Calculated properties

crystal, space group, functional, remark, magnetic moment [μB per atom]
monoclinic Pb4Sn11TaTe16, Cm, r2SCAN+rVV10, -, 0.1
Ce2Ni3Ga5, Ibam, r2SCAN meta-GGA, -, 0.0
tetragonal KPt3Si, P4mm, r2SCAN meta-GGA, -, 0.0
triclinic Li5Mn6O12, P1, r2SCAN meta-GGA, -, 0.0
rhombohedral NiCu6, R-3m, r2SCAN meta-GGA, -, 0.0
rhombohedral InGeSe3, R-3, r2SCAN meta-GGA, -, 0.0
tetragonal YCu4Al2, I4/mmm, r2SCAN meta-GGA, -, 0.0
La3SnN2, Pmmn, r2SCAN meta-GGA, -, 0.0
wakefieldite (yttrium orthovanadate), -, r2SCAN meta-GGA, -, 0.0
RhAsO4, I41md, r2SCAN meta-GGA, -, 0.0
orthorhombic Sr2CuGeSi2, Fmmm, GGA-PBEsol, -, 0.0
monoclinic Ta44MnB90, C2/m, r2SCAN meta-GGA, the magnetic order is undecided, 0.0
monoclinic BiTa3O9, P21/m, r2SCANh, -, 0.0
hexagonal NaPt3B, P6/mmm, r2SCAN meta-GGA, -, 0.0
orthorhombic CuIn3P2Te2, Cmm2, r2SCAN meta-GGA, -, 0.0
hexagonal Ba4Ta2O9, P63/m, SCAN, -, 0.0
orthorhombic ZnSiAsP, I212121, r2SCAN+rVV10, -, 0.0
orthorhombic PtSbTe, Pbca, r2SCAN+rVV10, -, 0.0
TiTe5, Cmcm, rev-vdW-DF2, -, 0.0
triclinic Ag2HgSnTe2Se2, P1, HSE06+D3, -, 0.0
cubic Pr12Ni6In, Im-3, r2SCAN meta-GGA, 4f moments left out, 0.0
Cu2InAlSe4, I-4, r2SCAN meta-GGA, -, 0.0
cubic Rh3Pb7, Im-3m, r2SCAN meta-GGA, -, 0.0
rhombohedral SmTh3N4, R-3m, r2SCAN meta-GGA, 4f moments left out, 0.0
monoclinic LiBeN, P21/c, r2SCAN+rVV10, -, 0.0
tetragonal Li8LaMg48Sc7O64, I4/mmm, r2SCAN meta-GGA, -, 0.0
orthorhombic Cu3TaTe2S2, Cmm2, r2SCAN meta-GGA, -, 0.0
triclinic In17Mo3AsO36, P1, HSE06 hybrid DFT, -, 0.0
triclinic MgAg7Zn4, P-1, r2SCAN meta-GGA, -, 0.0
tetragonal dihafnium silicide (Hf2Si), I4/mcm, GGA-PBEsol, -, 0.0
hexagonal SrGaAsO, P63mc, r2SCAN meta-GGA, -, 0.0
monoclinic BiHg8Cd7O16, C2/m, HSE06 hybrid DFT, -, 0.0